Computed values

Al1 C3 Zr4 (P6₃/mmc, No. 194)
functional: r2SCAN
CIELAB lightness: 74
CIELAB a*: 3
CIELAB b*: 2
CIELAB chroma: 3

AcOs2Si2 (I4/mmm)
functional: r2SCAN
CIELAB lightness: 68
CIELAB a*: -3
CIELAB b*: -2
CIELAB chroma: 3

PdPt4Zn2 (R-3m)
functional: r2SCAN
CIELAB lightness: 84
CIELAB a*: 1
CIELAB b*: 5
CIELAB chroma: 5

C3 V4 (Cmmm, No. 65)
functional: r2SCAN
CIELAB lightness: 79
CIELAB a*: -1
CIELAB b*: 6
CIELAB chroma: 6

Ca8AgIn2 (C2/m)
functional: r2SCAN
CIELAB lightness: 80
CIELAB a*: 1
CIELAB b*: 0.00
CIELAB chroma: 1

Mg14AgAl (P4/mmm)
functional: r2SCAN
CIELAB lightness: 96
CIELAB a*: 0.00
CIELAB b*: 0.00
CIELAB chroma: 0.00

As2 Ba1 Ca1 Pt2 (P3̄m1, No. 164)
functional: r2SCAN
CIELAB lightness: 72
CIELAB a*: 14
CIELAB b*: 12
CIELAB chroma: 19

Al1 C1 Fe1 Y2 (P4/mmm, No. 123)
functional: r2SCAN
CIELAB lightness: 79
CIELAB a*: -4
CIELAB b*: 4
CIELAB chroma: 5

In1 Mg3 Sr4 (P4/mmm, No. 123)
functional: r2SCAN
CIELAB lightness: 82
CIELAB a*: -4
CIELAB b*: 3
CIELAB chroma: 5

Sc8RuIr2 (C2/m)
functional: r2SCAN
CIELAB lightness: 75
CIELAB a*: 0.00
CIELAB b*: 4
CIELAB chroma: 4

Au8 Sn1 Zn2 (C2/m, No. 12)
functional: r2SCAN
CIELAB lightness: 88
CIELAB a*: 0.00
CIELAB b*: 5
CIELAB chroma: 5

Cu2 O4 Sb2 Sc1 Se2 (I4/mmm, No. 139)
functional: r2SCAN+rVV10
CIELAB lightness: 62
CIELAB a*: 1
CIELAB b*: 1
CIELAB chroma: 2

Cr1 Mn3 V2 (P4/mmm, No. 123)
functional: r2SCAN
CIELAB lightness: 74
CIELAB a*: 6
CIELAB b*: 3
CIELAB chroma: 6

Ge2 Li1 Sm1 (Pnma, No. 62)
functional: r2SCAN
CIELAB lightness: 73
CIELAB a*: 1
CIELAB b*: -1
CIELAB chroma: 1

L12-ordered Fe₃Pt
functional: r2SCAN
CIELAB lightness: 80
CIELAB a*: 1
CIELAB b*: 3
CIELAB chroma: 3

In1 Si2 Sr2 (Cmmm, No. 65)
functional: r2SCAN
CIELAB lightness: 68
CIELAB a*: 8
CIELAB b*: -5
CIELAB chroma: 9

Mo3 N1 Pd1 Pt1 (P2₁3, No. 198)
functional: r2SCAN
CIELAB lightness: 84
CIELAB a*: 0.00
CIELAB b*: 1
CIELAB chroma: 1

Co1 Cu3 O6 (Cmmm, No. 65)
functional: r2SCAN+U
CIELAB lightness: 73
CIELAB a*: 0.00
CIELAB b*: 1
CIELAB chroma: 1

Ag3 Sb2 Sr1 (C2/m, No. 12)
functional: r2SCAN+rVV10
CIELAB lightness: 73
CIELAB a*: 1
CIELAB b*: -3
CIELAB chroma: 3

Mo2 Nb1 V2 (R3̄m, No. 166)
functional: r2SCAN
CIELAB lightness: 82
CIELAB a*: 0.00
CIELAB b*: 4
CIELAB chroma: 4

Pd1 Rh2 Si2 (P4/mbm, No. 127)
functional: r2SCAN
CIELAB lightness: 68
CIELAB a*: 9
CIELAB b*: 1
CIELAB chroma: 9

B1 Mg1 Rh1 (P6₂22, No. 180)
functional: r2SCAN
CIELAB lightness: 76
CIELAB a*: -2
CIELAB b*: 4
CIELAB chroma: 4

Cu1 In4 Pd1 (P4/mmm, No. 123)
functional: r2SCAN
CIELAB lightness: 86
CIELAB a*: -2
CIELAB b*: -7
CIELAB chroma: 8

Ga1 Ge1 Zr4 (P4/mcc, No. 124)
functional: r2SCAN
CIELAB lightness: 75
CIELAB a*: 0.00
CIELAB b*: 0.00
CIELAB chroma: 1

N1 Nb3 Zn2 (P4₁32, No. 213)
functional: r2SCAN
CIELAB lightness: 79
CIELAB a*: 2
CIELAB b*: 3
CIELAB chroma: 4

Nb2 Pt1 Zn1 (Pmmm, No. 47)
functional: r2SCAN
CIELAB lightness: 79
CIELAB a*: 1
CIELAB b*: 2
CIELAB chroma: 2

Cu6GaSn (Pmm2)
functional: r2SCAN
CIELAB lightness: 71
CIELAB a*: 23
CIELAB b*: -11
CIELAB chroma: 26

Mo6 Se8 Tl1 (R3̄, No. 148)
functional: r2SCAN
CIELAB lightness: 70
CIELAB a*: -3
CIELAB b*: 2
CIELAB chroma: 3

La1 Mg6 Sn2 (P4/mmm, No. 123)
functional: r2SCAN
CIELAB lightness: 86
CIELAB a*: 0.00
CIELAB b*: 0.00
CIELAB chroma: 0.00

Fr1 Pt1 Tl1 (C2/m, No. 12)
functional: r2SCAN
CIELAB lightness: 71
CIELAB a*: 1
CIELAB b*: 0.00
CIELAB chroma: 1

HfCo2Pd (P4/mmm)
functional: r2SCAN
CIELAB lightness: 81
CIELAB a*: -3
CIELAB b*: 0.00
CIELAB chroma: 3

As1 C1 Ta2 (P6₃/mmc, No. 194)
functional: r2SCAN
CIELAB lightness: 78
CIELAB a*: 0.00
CIELAB b*: 6
CIELAB chroma: 6